Within SevenNet-l3i5 (machine-learned potential), tetragonal CaGa₂Sb [P4/mmm] is found to have a formation energy from the elements of -0.4 eV atom⁻¹.

Experiment gives SnCl2 (Pnma) a formation enthalpy of -325.1 kJ/mol (298 K). Within LAK, cotunnite-type SnCl2 [Pnma] (started as Pnma) (remark: doubtful: it includes the strain energy of another functional's geometry) is found to have a formation energy from the elements of -1.2 eV atom⁻¹.

orthorhombic CuIn₃Sb₃ [Fmm2] was studied in PBEsol, where its formation energy from the elements equals 0.1 eV atom⁻¹.

tetragonal Zr₄TaC₅ [I4/m] was studied in HSE06 (remark: doubtful: it includes the strain energy of another functional's geometry), where its formation energy from the elements equals -1.0 eV atom⁻¹.

Within mBEEF, NiAlGe [F-43m] is found to have a formation energy from the elements of -0.5 eV atom⁻¹.

cubic MgPo [F4̄3m] was studied in r²SCAN+SOC, where its formation energy from the elements equals -0.7 eV atom⁻¹.

Within SCAN, orthorhombic Fe₄Co₃Ni [Pmmm] is found to have a formation energy from the elements of -0.2 eV atom⁻¹.

orthorhombic CrBrI₂ [Amm2] was studied in rVV10 (remark: not the ground state), where its formation energy from the elements equals -0.8 eV atom⁻¹.

Within HSE06, tetragonal MoRu₃Si₂ [P4/mmm] (remark: doubtful: it includes the strain energy of another functional's geometry) is found to have a formation energy from the elements of -0.6 eV atom⁻¹.

monoclinic Ti₂Si₂O₇ [C2/m] was studied in PBEsol, where its formation energy from the elements equals -2.8 eV atom⁻¹.

Within vdW-DF-cx, monoclinic MgSn₂Se₃ [C2/c] (remark: doubtful: it includes the strain energy of another functional's geometry) is found to have a formation energy from the elements of -0.8 eV atom⁻¹.

trigonal Sn₆Se₅Te [P3̄m1] was studied in r2SCAN, where its formation energy from the elements equals -0.4 eV atom⁻¹.